r²SCAN gives an O atom (bonded to 4 Zn; 3.58 Å from the defect) at an O vacancy (charge +2; the missing O was bonded to 1 Ga and 2 Zn; nearest metals Ga at 2.3 Å, Zn at 2.4 Å, Zn at 2.9 Å, Ga at 2.9 Å and Ga at 3.1 Å) in amorphous oxide of Ga and Zn in the atomic ratio 1:1 (remark: such values missed their lab check; a learned potential made the glass) a NQCC C_Q for ¹⁷O of 1.85 MHz and a quadrupolar asymmetry parameter ηQ of 0.42.
LAK on r²SCAN geometries predicts that a Ga atom (bonded to 4 O; 3.80 Å from the defect) at an O vacancy (charge 0; the missing O was bonded to 2 In and 2 Ga; nearest metals In at 1.9 Å, Ga at 1.9 Å, Ga at 2.4 Å, In at 2.4 Å and In at 3.6 Å) in a-InGaZnO (In:Ga:Zn = 2:3:1) (remark: such values missed their lab check; a learned potential made the glass) has a C_Q(⁷¹Ga) of -30.2 MHz.
TASK on r²SCAN geometries gives rutile GeO2 (P42/mnm) with F/(F+O) = 2.08% (1.5×10²¹ cm⁻³) (without spin-orbit coupling, periodic arrangement of neutral dopant atoms, undoped bulk r2SCAN cell dimensions) (remark: not checked against measurements) a number of free electrons per dopant atom of 1.
rev-vdW-DF2 gives Al(CH3)I on the (101) face of Al/Cu-terminated θ-CuAl2 a total net Bader charge summed over the adsorbate atoms of 0.21 e, a ΔΦ_ads at an area of 1.41 nm² per adsorbate of -0.10 eV and a top harmonic vibrational frequency of the adsorbed species of 3012 cm-1.
HSE06 on r²SCAN geometries predicts that an O atom (bonded to 3 Ga; 3.96 Å from the defect) at an O vacancy (charge +2; the missing O was bonded to 3 Ga; nearest metals Ga at 1.6 Å, Ga at 2.1 Å, Ga at 2.2 Å, Ga at 3.1 Å and Ga at 3.3 Å) in amorphous Ga2O3 (a-Ga2O3) (remark: such values missed their lab check; a learned potential made the glass; includes a lasting rearrangement of the glass) has a NQCC C_Q for ¹⁷O of -5.69 MHz.
HSE06 predicts that sulfur-site antimony (SbS) in Zn4SeS3 (No. 215) (chemically ordered alloy) (remark: this charge state isn't settled) has a distance between Sb and its nearest neighbor S in the +5 charge state of 2.50 angstrom, a Sb dopant offset from the lattice site at q = +5 of 1.87 angstrom, a distance between Sb and its nearest neighbor Zn in the +2 charge state of 2.70 angstrom, a Sb dopant offset from the lattice site at q = +2 of 0.43 angstrom, a distance between Sb and its nearest neighbor Zn in the +1 charge state of 2.67 angstrom and a Sb dopant offset from the lattice site at q = +1 of 0.01 angstrom.
DD-PBE0 on r²SCAN geometries gives an excess Ti atom dissolved in porous OSG (SiCOH) at two methyl groups per three Si (defect charge +1, ensemble average over cells) (remark: not checked against measurements; the glass is a bond-switching model; a lower path may be missing; an electronic state is unsure) a migration barrier over 10 Å from the lowest-energy site of 1.71 eV.
LAK on r²SCAN geometries predicts that an O atom (bonded to 1 In and 2 Ga; 3.08 Å from the defect) at an O vacancy (charge +2; the missing O was bonded to 4 In; nearest metals In at 2.3 Å, In at 2.5 Å, In at 2.6 Å, In at 2.9 Å and In at 3.2 Å) in a-InGaZnO (In:Ga:Zn = 3:2:1) (remark: such values missed their lab check; a learned potential made the glass) has a NQCC C_Q for ¹⁷O of 5.11 MHz.
r²SCAN on HSE06 geometries gives B on N's site next to B on N's site in h-BN (P63/mmc) (at the measured lattice, charge +1, spin 1/2, about Cs symmetry) a N↑ − N↓ summed over all B atoms of 0.59 electrons and a N↑ − N↓ summed over all N atoms of 0.41 electrons.
HISS predicts that hafnium-site silicon (SiHf) in HZO (No. 7) (total spin moment of 1 μB in the -1 charge state and 0 μB in the -2 charge state) (remark: such values missed their lab check) has a vertical optical transition energy for electron ionization at q = -2 of 2.20 eV.
r²SCAN ΔSCF on r²SCAN+rVV10 geometries predicts that a Br atom (bonded to Si; accepting an H bond from O; one of 3 alike) of intact adsorbed SiBr4 on amorphous HfO2 with 6.7 OH per nm² (coverage 0.84 per nm²) (remark: its lab check passed, but had no case like this; one small patch, and a learned potential made the glass; at best metastable, as a reacted form is lower) has a Br 3d5/2 binding energy (referenced to the vacuum level of the adsorbate-free surface, calibrated to one measured line) of 73.01 eV.
r²SCAN predicts that the nitrogen-aluminum pair (N_i–Al_Ga) in gallium nitride (charge +2, C1 symmetry, atom: the defect's N, with 1 N and 1 Al as neighbours) has a N-N-Al angle of 143 °.